Computed values

Pt2SSe3 (space group Pm), sheet, 1 layer | rVV10 (remark: doubtful) | conduction band minimum below the vacuum level: 4.79 eV